{"formula": "SrLaIr", "sg": "P3m1", "xc": "hybrid DFT (HSE06)", "min. optical phonon freq. at Γ (imag. as negative) [cm^-1]": 80.71}
{"formula": "SrPdAl₃", "sg": "No. 107", "case": "applied [001]–[110] shear of +2.25%", "xc": "PET-OMat-S (machine-learned potential)", "min. optical phonon freq. at Γ (imag. as negative) [cm^-1]": 101.4}
{"formula": "Sn₃PbSi₂", "sg": "No. 44", "xc": "hybrid DFT (HSE06)", "min. optical phonon freq. at Γ (imag. as negative) [cm^-1]": 37.12}
{"formula": "K₂CaCdSb₂", "sg": "No. 115", "case": "uniaxial strain ∥ [100]: -1.2%", "xc": "DFT-PBEsol", "min. optical phonon freq. at Γ (imag. as negative) [cm^-1]": 70.67}
{"formula": "MgSc2Hf", "sg": "P4/mmm", "xc": "DFT (r2SCAN)", "min. optical phonon freq. at Γ (imag. as negative) [cm^-1]": 135.6}
{"formula": "ScAlO₃", "sg": "No. 11", "case": "+3% biaxial strain in (100), no Poisson relaxation", "xc": "DFT-PBEsol", "min. optical phonon freq. at Γ (imag. as negative) [cm^-1]": 123.8, "⟨ε_∞⟩": 3.583, "zero-frequency electronic refractive index (directional average)": 1.893}
{"formula": "B₄N₂PAs", "sg": "No. 156", "case": "at p = 12 GPa", "xc": "HISS", "min. optical phonon freq. at Γ (imag. as negative) [cm^-1]": 144.2}
{"formula": "V₄NiZn", "sg": "No. 123", "xc": "PET-OMat-S (machine-learned potential)", "min. optical phonon freq. at Γ (imag. as negative) [cm^-1]": 68.61}
{"formula": "CsRb₂YI₆", "sg": "No. 146", "xc": "DFT-PBEsol", "min. optical phonon freq. at Γ (imag. as negative) [cm^-1]": 23.49, "⟨ε_∞⟩": 3.102, "zero-frequency electronic refractive index (directional average)": 1.761, "double refraction (n_e − n_o)": -0.001}
{"formula": "CdHgBe2Te4", "sg": "P3m1", "xc": "PET-OMat-S (machine-learned potential)", "min. optical phonon freq. at Γ (imag. as negative) [cm^-1]": 19.77}
{"formula": "rock-salt GaN", "sg": "No. 225", "case": "(111) biaxial strain, ε = -2%", "xc": "DFT (r2SCAN)", "min. optical phonon freq. at Γ (imag. as negative) [cm^-1]": 294.3}
{"formula": "Fe2CoNiPd4P4", "sg": "I-42m", "case": "+2.25% shear strain between [100] and [001]", "xc": "MACE-MPA-0 (machine-learned potential)", "min. optical phonon freq. at Γ (imag. as negative) [cm^-1]": 65.82}
{"formula": "SrC₂", "sg": "No. 12", "xc": "hybrid DFT (HSE06)", "min. optical phonon freq. at Γ (imag. as negative) [cm^-1]": 62.36}
{"formula": "Nb", "sg": "Fddd", "case": "at 9 GPa", "xc": "GAM", "min. optical phonon freq. at Γ (imag. as negative) [cm^-1]": 41.40}
{"formula": "MnGa", "sg": "No. 198", "case": "at p = 15 GPa", "xc": "HSEsol", "min. optical phonon freq. at Γ (imag. as negative) [cm^-1]": 63.05}
{"formula": "ScPtCu", "sg": "No. 107", "xc": "PET-OMat-S (machine-learned potential)", "min. optical phonon freq. at Γ (imag. as negative) [cm^-1]": 113.8}